Simulation summary

* Fe6PdNi5 (Cmmm), neutral O interstitial, 36-atom cell: r2SCAN+rVV10 DOS near EF (about ±0.4 eV) 0.605 states/eV per atom, spin polarization P close to the Fermi level -53.51 %, maximum spin magnetic moment on a single atom 3.014 μ_B
* tetragonal VCu2 (I4/mmm, No. 139): DFT (r2SCAN) computed band-gap energy 0.00 eV
* In (P4132): WC DOS near EF (about ±0.4 eV) 0.428 states/eV per atom
* SrAg5Se4 (Immm), neutral Se vacancy (6-fold site), 30-atom cell: DFT-PBEsol mean outward displacement of first-shell atoms from the defect site -0.304 angstrom, largest atomic shift in the host crystal 0.596 angstrom
* tetragonal ZnIn2Se4 (zinc indium selenide) (I41/amd, No. 141), Ag atom occupying a Zn lattice site (AgZn), 1 in 4: optB88-vdW (remark: doubtful: it includes the strain energy of another functional's geometry) ΔE_sub 1.43 eV
* β-silicon carbide: DFT-PBEsol computed largest eigenvalue gap in the neighborhood of the Fermi level 1.242 eV, computed energy of the lowest unoccupied state relative to the highest occupied state 1.242 eV; vs lab value: band gap 2.36 eV (3C, approximate)
* SnGe3Te4 (R3m), Tl substituting for Sn, 1 in 4: rev-vdW-DF2 computed energy of the lowest unoccupied state relative to the highest occupied state 0.000 eV
* Cd5SeTe4 (I-4m2), (100) surface, 9.1 Å film: PBEsol+D3 conduction band minimum below the vacuum level 3.94 eV
* trigonal GeBrAt (P3m1, No. 156), I atom occupying an At lattice site (IAt), 1 in 9: rev-vdW-DF2 ΔE_sub -0.37 eV
* Hf4Fe (I4/m): HISS computed band-gap energy 0.00 eV
* (1 1 0) monoclinic Sc2CrF8 surface (C2/m, No. 12), 10.2 Å film: HISS VBM depth below vacuum 8.29 eV
* GaTaO4 (Cmmm), N substituting for O (next to 1 Ga and 2 Ta), 1 in 16: DFT-PBEsol ΔE_sub 4.83 eV
* orthorhombic Sr4MoAlO8 (Cmmm, No. 65), neutral O-site vacancy (VO) (next to 1 Al), 28-atom cell, from the pure elements: DFT (r2SCAN) E_form 4.98 eV
* rhombohedral Mg2CdZnTe4 (R3m, No. 160), neutral Te antisite on the Cd site (TeCd), 32-atom cell: ωB97X computed largest eigenvalue gap in the neighborhood of the Fermi level 5.231 eV, computed energy of the lowest unoccupied state relative to the highest occupied state 5.231 eV
* (0 0 1) cubic TaSi surface (P213, No. 198), 5.0 Å film: BEEF-vdW E_surf 2.29 J/m^2
* triclinic Ga5Al2As5Sb2 (P1, No. 1), neutral interstitial As (As_i), 28-atom cell, from the pure elements: PET-MAD-S 1.6 (machine-learned potential) E_form 2.58 eV